Simulation summary

NbC (niobium carbide) [Fm-3m], vacancy-mediated migration of molybdenum, on Nb's site, paired with a vacancy of Nb, rich limits set by the pure elements or spontaneous vacancies, ignoring other compounds / r²SCAN (remark: this method missed its lab check; diffusion in real samples may be far faster) / activation energy for diffusion including vacancy formation in the niobium-rich limit: 7.50 eV / activation energy for diffusion including vacancy formation in the carbon-rich limit: 7.43 eV
CH2OH adsorbed on Al-terminated γ-TiAl(110) / RPBE//rev-vdW-DF2 (remark: the same calculation in rev-vdW-DF2 missed its lab check) / E_f [CH4(g)/H2O(g)/H2(g) reference]: 1.65 eV
transition state of the gas-phase reaction Si(CH3)3(N(CH3)2) + SiF(OH)(OSiH3)2 → Si(CH3)3(OSiF(OSiH3)2) + HN(CH3)2, singlet path; second reactant: a molecular model of a silanol beside a fluoride; surface modeled: silica / ωB97X-D3(BJ) / absolute value of the imaginary frequency: 96 1/cm / sum of Hirshfeld charges on the atoms of the first reactant: 0.39 e
wurtzite AlN [P63mc], interstitial O, charge +1, 1 unpaired electron, no free-carrier scattering, 1e20 defects/cm³, averaged over directions / PBEsol (partly with r2SCAN force constants) + T-matrix and Boltzmann transport (remark: the same calculation in r2SCAN missed its lab check on dopants that give free carriers; the defect's scattering is probably a little low; leaves out scattering by the defect's spin or reorientation) / kL (T = 200 K): 238 W m⁻¹ K⁻¹ / kL (T = 400 K): 119 W m⁻¹ K⁻¹ / kL (T = 600 K): 82.5 W m⁻¹ K⁻¹
gas-phase dissociative electron attachment e⁻ + Te(OH)(OiPr) → Te(OiPr)⁻ + OH / r2SCAN-D4//ωB97X-D3(BJ) (remark: not checked against measurements) / thermochemical reaction threshold ΔE(0 K): 0.97 eV
bare Mo(110), reaction Mo(NtBu)2(NMe2)2 → Mo(NtBu)(NMe2)2* + NtBu* (Mo(NtBu)2(NMe2)2 = bis(tert-butylimido)bis(dimethylamido)molybdenum) at a full inhibitor layer of ethanol (bound by EtOH → C2H5O* + ½ H2; 5.9 per nm²), 1.54 nm² cell, gas at 10 Pa / transition-state theory on r2SCAN+rVV10 (remark: not checked against measurements; a structure isn't fully relaxed; from a constrained structure, not a true saddle; the final products' energy is unknown; the inhibitors move aside, over an unknown barrier; with estimated vibrations) / log10 of net reaction events per site per second at 150 °C, disregarding competing reactions: -53.9 / log10 of net reaction events per site per second at 250 °C, disregarding competing reactions: -44.8 / log10 of net reaction events per site per second at 350 °C, disregarding competing reactions: -38.6
layer of adsorbed CHC on Si-terminated C49 TiSi2(021) (lattice parameters a < c < b), 1.36 nm² cell / rev-vdW-DF2 (remark: not checked against measurements; the surface itself rearranges) / average formation energy per adsorbate at a coverage of 5.2 nm⁻², relative to gas-phase CH4 and H2: 2.65 eV / average formation energy per adsorbate at a coverage of 7.4 nm⁻², relative to gas-phase CH4 and H2: 2.83 eV / average formation energy per adsorbate at a coverage of 8.1 nm⁻², relative to gas-phase CH4 and H2: 2.88 eV / average formation energy per adsorbate at a coverage of 8.8 nm⁻², relative to gas-phase CH4 and H2: 2.95 eV / average formation energy per adsorbate at a coverage of 11.1 nm⁻², relative to gas-phase CH4 and H2: 3.15 eV / average formation energy per adsorbate at a coverage of 14.7 nm⁻², relative to gas-phase CH4 and H2: 3.57 eV
otherwise H-passivated Si(001)-2×1 surface, reaction NH3(g) → NH2* + H* (dissociative adsorption) at the two atoms of one dimer (bare Ge and bare Ge), 2.36 nm² cell / transition-state theory on HSE06-D3(BJ)//r2SCAN+rVV10 (remark: r2SCAN+rVV10 missed its lab check on barriers) / log10 of the reaction rate per free site in s⁻¹ from the gas at 1 Torr and 400 °C: 1.5 / log10 of the reaction rate per free site in s⁻¹ from the gas at 1 Torr and 600 °C: 1.8 / log10 of the reaction rate per free site in s⁻¹ from the gas at 1 Torr and 800 °C: 1.9 / log10 of the reaction rate per free site in s⁻¹ from the gas at 1 Torr and 1000 °C: 2.1 / log10 k_ads→TS (k in s⁻¹) at 400 °C: 3.5 / log10 k_ads→TS (k in s⁻¹) at 600 °C: 5.4